Calculations on rhombohedral Al2 O3 (R-3c) (corundum structure, uniaxial compression along [0001], all other stress components relaxed) with DFT (r2SCAN) yield a d(Al–O) of the most stretched bond at compressive strain εc = 22% of 1.846 Å.